First-principles data

Q: What does r2SCAN give for tetragonal SrRh4Zn8 intermetallic [I4/mmm]?
A: The lightness (L*) is 76, the CIELAB red-green coordinate a* is 3, the CIELAB b* is 3 and the C* (CIELAB color) is 4.

Q: What does r2SCAN give for orthorhombic tungsten carbide (W2C) [Pbcn]?
A: The lightness (L*) is 77, the CIELAB red-green coordinate a* is 5, the CIELAB b* is -1 and the C* (CIELAB color) is 5.

Q: What does r2SCAN give for rhombohedral CaPd4In2Al intermetallic [R-3m]?
A: The lightness (L*) is 81, the CIELAB red-green coordinate a* is -1, the CIELAB b* is 23 and the C* (CIELAB color) is 23.

Task: estimate the r2SCAN result for hexagonal Ca3CuAl3Sn2 intermetallic [P-62m].
Answer: lightness (L*) 81, CIELAB red-green coordinate a* -1, CIELAB b* 3 and C* (CIELAB color) 3

Task: estimate the r2SCAN result for La4RuCu [C2/c].
Answer: lightness (L*) 81, CIELAB red-green coordinate a* 0.00, CIELAB b* 2 and C* (CIELAB color) 2

Q: What does r2SCAN give for orthorhombic yttrium zinc germanide (Y2Zn5Ge) [Cmcm]?
A: The lightness (L*) is 77, the CIELAB red-green coordinate a* is 3, the CIELAB b* is 1 and the C* (CIELAB color) is 3.

Q: What does r2SCAN give for triclinic actinium silver osmium oxide (Ac2AgOsO8) [P-1]?
A: The lightness (L*) is 65, the CIELAB red-green coordinate a* is -2, the CIELAB b* is -1 and the C* (CIELAB color) is 2.

Task: estimate the r2SCAN result for tetragonal lanthanum rhodium gold germanide (La2RhAu3Ge4) [P-4m2].
Answer: lightness (L*) 77, CIELAB red-green coordinate a* -2, CIELAB b* 3 and C* (CIELAB color) 4

Q: What does r2SCAN give for trigonal HfTaCAs [P-3m1]?
A: The lightness (L*) is 75, the CIELAB red-green coordinate a* is 2, the CIELAB b* is 8 and the C* (CIELAB color) is 8.

Task: estimate the r2SCAN result for tetragonal MgIr2Al intermetallic [P4/mmm].
Answer: lightness (L*) 73, CIELAB red-green coordinate a* -2, CIELAB b* -1 and C* (CIELAB color) 3

Q: What does r2SCAN give for monoclinic nickel zinc boride (Ni3Zn2B) [C2/m]?
A: The lightness (L*) is 77, the CIELAB red-green coordinate a* is 3, the CIELAB b* is 6 and the C* (CIELAB color) is 7.

Q: What does r2SCAN give for tetragonal Y2Ni4AsP3 [P-4m2]?
A: The lightness (L*) is 75, the CIELAB red-green coordinate a* is -2, the CIELAB b* is 0.00 and the C* (CIELAB color) is 2.

Task: estimate the r2SCAN result for tetragonal Sc2Mg2PtAuZn2 [P-4m2].
Answer: lightness (L*) 73, CIELAB red-green coordinate a* 7, CIELAB b* 13 and C* (CIELAB color) 14

Q: What does r2SCAN give for tetragonal Mg3HfZr12 intermetallic [P4/mmm]?
A: The lightness (L*) is 80, the CIELAB red-green coordinate a* is 2, the CIELAB b* is 2 and the C* (CIELAB color) is 3.

Task: estimate the r2SCAN result for monoclinic Ca2Ir2ZnIn3 intermetallic [Cm].
Answer: lightness (L*) 78, CIELAB red-green coordinate a* 0.00, CIELAB b* 6 and C* (CIELAB color) 6

Q: What does r2SCAN give for HoCo3B2 [P6/mmm]?
A: The lightness (L*) is 77, the CIELAB red-green coordinate a* is 1, the CIELAB b* is 4 and the C* (CIELAB color) is 4.

Q: What does r2SCAN give for orthorhombic ZnGa intermetallic [Cmcm]?
A: The lightness (L*) is 94, the CIELAB red-green coordinate a* is -1, the CIELAB b* is -1 and the C* (CIELAB color) is 1.

Task: estimate the r2SCAN result for cubic MgPtZn4 intermetallic [F-43m].
Answer: lightness (L*) 81, CIELAB red-green coordinate a* -1, CIELAB b* -4 and C* (CIELAB color) 4

Task: estimate the r2SCAN result for LaMg5 [P6/mmm].
Answer: lightness (L*) 85, CIELAB red-green coordinate a* 1, CIELAB b* 6 and C* (CIELAB color) 6

Task: estimate the r2SCAN result for monoclinic platinum germanide (Pt5Ge) [C2/m].
Answer: lightness (L*) 84, CIELAB red-green coordinate a* 0.00, CIELAB b* 6 and C* (CIELAB color) 6

Q: What does r2SCAN give for Ta8Al7 [P42/mnm]?
A: The lightness (L*) is 80, the CIELAB red-green coordinate a* is 1, the CIELAB b* is 1 and the C* (CIELAB color) is 2.

Q: What does r2SCAN give for cubic aluminum tantalum selenide (AlTa4Se8) [F-43m]?
A: The lightness (L*) is 64, the CIELAB red-green coordinate a* is -1, the CIELAB b* is 6 and the C* (CIELAB color) is 6.

Q: What does r2SCAN give for trigonal Pa2H2SeS [P-3m1]?
A: The lightness (L*) is 61, the CIELAB red-green coordinate a* is 4, the CIELAB b* is 10 and the C* (CIELAB color) is 11.

Task: estimate the r2SCAN result for orthorhombic AgIn2Ga2 intermetallic [Ibam].
Answer: lightness (L*) 92, CIELAB red-green coordinate a* 0.00, CIELAB b* 1 and C* (CIELAB color) 1